N₄Ti₂VZr in R-3m, N-site C (C_N) (next to 3 Ti and 3 Zr), 1 in 16 / r²SCAN / lattice constant a 3.044 Å / lattice constant c 29.77 Å / mean distance from the doped site to its 6 nearest neighbours 2.168 Å / change in volume per atom 0.653 %
Mo₃Nb₂Se₁₀, Nb-site Ta (Ta_Nb) (site 2 of 2) in a sheet, 1 in 4 / GGA-PBEsol / lattice constant a 3.331 Å / lattice constant b 14.51 Å / height between the outermost atoms 3.404 Å / mean distance from the doped site to its 6 nearest neighbours 2.567 Å / change in area per atom 0.010 %
S₂Sb₆Te₇ in C2/m / HSE / lattice constant a 21.81 Å / lattice constant b 4.193 Å / lattice constant c 14.35 Å / density 5.695 g/cm³ / mean distance to the nearest neighbour 2.845 Å / β of the conventional cell 131.4 °
MgScSe2 in P-3m1 / r²SCAN / lattice constant a 3.855 Å / lattice constant c 19.06 Å
FeIr₆Ru in P4/mmm, Fe-site Co (Co_Fe), 1 in 4 / r²SCAN / lattice constant a 3.819 Å / lattice constant c 7.626 Å / mean distance from the doped site to its 12 nearest neighbours 2.698 Å / change in volume per atom -0.232 %
Cu2SnTe3 in Cm, Zn substituting for Cu, 1 in 10 / r²SCAN / lattice constant a 7.525 Å / lattice constant b 13.03 Å / lattice constant c 4.397 Å / mean distance from the doped site to its 4 nearest neighbours 2.666 Å / change in volume per atom 1.507 %
Ca₃Cu₂Sb₄Zn₂ in P-3m1, Zn-site Cd (Cd_Zn), 1 in 6 / r²SCAN / lattice constant a 4.456 Å / lattice constant c 15.70 Å / mean distance from the doped site to its 4 nearest neighbours 2.829 Å / change in volume per atom 0.982 %
AgCd₂GaS₄ in I-42m / HSE / lattice constant a 5.840 Å / lattice constant c 11.08 Å / density 4.662 g/cm³ / mean distance to the nearest neighbour 2.391 Å / shortest distance between two atoms 2.291 Å [measured: AgCd2GaS4 (orthorhombic): density 4.7557 g/cm³ (X-ray density from lattice parameters)]
As₆Ga₇InP₂ in Cmm2 / r²SCAN / lattice constant a 8.018 Å / lattice constant b 8.019 Å / lattice constant c 11.33 Å
AgMnSe2 in R3m / GGA-PBEsol (remark: not the ground state) / lattice constant a 3.688 Å / lattice constant c 20.83 Å
Ca2SnO4 in Pbam, Ti substituting for Sn, 1 in 4 / r²SCAN / lattice constant a 5.725 Å / lattice constant b 9.645 Å / lattice constant c 3.243 Å / mean distance from the doped site to its 6 nearest neighbours 2.018 Å / change in volume per atom -1.773 %
Mo₂S₇Se₃W₃ in Cm / r2SCAN+D3(BJ) / lattice constant a 24.00 Å / lattice constant b 3.208 Å / lattice constant c 7.303 Å / density 7.120 g/cm³ / mean distance to the nearest neighbour 2.425 Å / β of the conventional cell 91.43 °